First-principles data

- gas-phase reaction AlMe2(OEt) → AlHMe2 + MeCHO: transition-state theory on ωB97M-V//PBE0-D3(BJ) (remark: not checked against measurements; the saddle lies below the separated products) log10 of the high-pressure-limit unimolecular rate constant k∞ in s⁻¹ at 200 °C -4.7, log10 of the high-pressure-limit unimolecular rate constant k∞ in s⁻¹ at 300 °C -1.5, log10 of the high-pressure-limit unimolecular rate constant k∞ in s⁻¹ at 400 °C 0.7
- two-atom system of uncharged Te and W in free space, lowest electronic state found, classical scattering by the repulsive part of the potential, by centre-of-mass energy: scalar-relativistic r2SCAN (remark: not checked against measurements) transport cross section at 100 eV 5.76 Å², transport cross section at 300 eV 3.71 Å², transport cross section at 1000 eV 2.11 Å², transport cross section at 3000 eV 1.19 Å²
- cubic Sc2O3 (Ia-3), Cr on Sc's site, on the 8a site with 6 O neighbours at a mean 2.12 Å: G0W0 from r2SCAN + r2SCAN relaxation energies (remark: less sure for a partly filled d or f shell; the carriers may be the host's own; a charge may not be stable; the host's gap may be too narrow; a doubtful quasiparticle; not converged with the cell's size; not checked against measurements) trap level Et − Ev (+3/+2) 0.56 eV
- amorphous InGaZnO_x (In/Ga/Zn molar ratio 4/1/1), O atom (bonded to 3 In and 1 Zn; 3.98 Å from the defect) at an O vacancy (charge +2; the missing O was bonded to 3 In and 1 Ga; nearest metals Ga at 1.6 Å, In at 2.1 Å, In at 2.5 Å, In at 2.8 Å and In at 3.3 Å): LAK on r2SCAN geometries (remark: such values missed their lab check; a learned potential made the glass) oxygen-17 quadrupolar coupling C_Q 2.14 MHz
- monoclinic hafnium dioxide (P2₁/c), Sr substituting for Hf next to a H interstitial defect, net spin 1 μB at charge -2 and 0 μB at charge -3: HSE06 + one-dimensional multiphonon theory (remark: one charge is never the lowest (negative U); the pair isn't bound at some charges; one vibration describes it poorly; the host also self-traps holes; from an extrapolated curve; other routes probably dominate; near or past the s-wave limit, so it only shows fast capture; depends on where the coupling is taken; such values missed their lab check badly, and real capture can be far faster) direct NMP hole capture cross section, 300 K, charge state -3 2.2e-16 cm², direct NMP hole capture cross section, 150 K, charge state -3 1.2e-16 cm², direct NMP hole capture cross section, 450 K, charge state -3 5.6e-16 cm², hole capture coefficient Cp at 300 K by direct multiphonon capture, initial charge state -3 1.4e-09 cm³/s, activation energy of the hole capture cross section near 300 K for charge state -3 0.05 eV
- HexSH adsorbed on amorphous SiO2 with 4.1 Si-CH3 per nm², coverage 0.69 per nm², intact: r2SCAN+rVV10 (remark: one small patch, and a learned potential made the glass) Q_Bader(adsorbate), net 0.02 e, VL shift upon adsorption 0.17 eV
- hafnium zirconate (HfZrO₄) (Pc), Si substituting for Hf next to a H interstitial defect, polar orthorhombic phase, Hf and Zr in alternate (001) planes, charge -1: r2SCAN (remark: such values missed their lab check) O 1s binding energy shift relative to defect-free bulk in the initial-state approximation (single atom 2.6 Å from the defect centre) -0.68 eV, O 1s binding energy shift relative to defect-free bulk in the initial-state approximation (single atom 3.4 Å from the defect centre) -0.16 eV, O 1s binding energy shift relative to defect-free bulk in the initial-state approximation (single atom 3.6 Å from the defect centre) -0.23 eV
- organosilicate glass (SiCOH) in porous form (methyl:Si = 2:3, cell formula Si₂₇C₁₈O₄₅H₅₄), one NH3 molecule, at one cell's bottleneck, centred 2.65 Å from the nearest atom of the undisturbed glass, closest contact N to H 2.60 Å: r2SCAN+rVV10 (remark: the glass is a bond-switching model) hop length 4.1 angstrom, maximum net host-atom displacement Δr_max for the jump 0.2 angstrom, single-hop migration barrier from the shallower site (coarser settings) 0.04 eV, single-hop migration barrier from the deeper site (coarser settings) 0.12 eV
- the reaction CH3C(CH)CH2* → CH2C(CH)CH2* + H* on Ru(10-15): optB88-vdW//rev-vdW-DF2 (remark: not checked against measurements) reaction energy with each species adsorbed separately -0.59 eV
- two-atom system of uncharged Te and Cs in free space, lowest electronic state found, relative to the separate atoms: scalar-relativistic PBE0 (remark: not checked against measurements) energy relative to the separated atoms at R = 2.4 Å 0.522 eV, energy relative to the separated atoms at R = 2.6 Å -1.019 eV, energy relative to the separated atoms at R = 2.8 Å -1.790 eV
- a shorted capacitor of wurtzite Ga0.67Sc0.33N (0001) between N-ended MoN(0001) electrodes, 8 cation planes thick, ordered alloy with zigzag chains of the rarer cation, NiAs-type MoN strained to fit the film, abrupt single-domain model, planes counted from the interface that the polarization points away from: r2SCAN+rVV10 (remark: not checked against measurements; an electrode reconstructed) Bader charge averaged over the cations in cation plane 7 1.70 e, Bader charge averaged over the cations in cation plane 8 1.73 e
- an isolated pair of neutral Kr and Au atoms, lowest electronic state found, classical scattering by the repulsive part of the potential, by centre-of-mass energy: scalar-relativistic ωB97M-V (remark: not checked against measurements) transport cross section at 100 eV 5.11 Å², transport cross section at 300 eV 3.32 Å², transport cross section at 1000 eV 1.91 Å², transport cross section at 3000 eV 1.05 Å²
- AlClF2 adsorbed on Al-terminated γ-TiAl(110): RPBE//rev-vdW-DF2 (remark: the same calculation in rev-vdW-DF2 missed its lab check on binding energies) harmonic free energy of adsorption at 10 Pa and 200 °C -0.28 eV, harmonic free energy of adsorption at 10 Pa and 300 °C -0.02 eV, harmonic free energy of adsorption at 10 Pa and 400 °C 0.24 eV
- amorphous In-Ga-Zn oxide (In:Ga:Zn = 3:2:1), O vacancy holding two H (charge +1; as H2; the missing O was bonded to 2 In, 1 Ga and 1 Zn; nearest metals Ga at 2.0 Å, Zn at 2.6 Å, In at 2.8 Å, In at 3.1 Å and In at 3.6 Å): HSE06 on r2SCAN geometries (remark: not checked against measurements; a learned potential made the glass; it may ionize in a larger cell; this form is never the stable one in HSE06) rms EPR linewidth ΔB_rms (whole pattern, In, Ga and H hyperfine structure) 120.9 mT, RMS field spread σB of the whole In, Ga and H EPR hyperfine pattern about its center of gravity (largest single-nucleus contribution excluded) 46.4 mT, spin participation ratio (as a fraction of a cell of about 170 atoms) 0.022
- cobalt monoaluminide (CoAl) (Pm3̄m), in tension along [111], other stresses relaxed: r2SCAN E (small strain) 388 GPa
- gas-phase dissociation SiH(OMe)3 → Si(OMe)3 + H: ωB97M-V//ωB97X-D3(BJ) (remark: not checked against measurements) D_0 4.17 eV